compound; system; functional; remark; energy relative to the bulk rutile (P42/mnm) phase and free HF and H2O at 0 K [meV per cation]
unsupported (001) slab of rutile TiO2 (space group P42/mnm) containing 10 cation layers; 2×2 surface cell, 84 Å², top and bottom faces each with 4 substitutions of 2 F for one O; one-shot HSE06 on r²SCAN+rVV10 orbitals and geometries; "not checked against measurements; these methods wrongly put other TiO2 phases below rutile"; -63.2